Simulation summary

- anti-Th3P4-type Y₄Sb₃, Si_Sb defect, 1 out of 12: r2SCAN substitutional energy 0.8 eV
- PtPdCu6 (P4/mmm), Ni substituting for Pd, 1 in 4: r²SCAN+rVV10 (remark: doubtful: it includes the strain energy of another functional's geometry) substitutional energy 0.7 eV
- Zr₄V₂C₃N₃ (No. 156), Mo_V defect (next to 6 N), 1 out of 6: PET-OMat-S (machine-learned potential) substitutional energy 1.2 eV
- tetradymite-type Sb₂SeTe₂ (No. 166), Y_Sb defect, 1 out of 14: r²SCAN+D3(BJ) substitutional energy -4.2 eV
- ZnO (No. 156), Al_Zn defect (site 4 of 5), 1 out of 15: SG4 (remark: doubtful: it includes the strain energy of another functional's geometry) substitutional energy -2.8 eV
- CdB₂GeO₆ (No. 148), Sb_Cd defect, 1 out of 4: r2SCAN (remark: doubtful) substitutional energy 4.1 eV
- Rh₂Al₅ (No. 194), Pt_Rh defect (9-fold site), 1 out of 8: HSE06 substitutional energy 0.3 eV
- Sc₂TiSnN (No. 123), As_N defect, 1 out of 6: r2SCAN substitutional energy 3.5 eV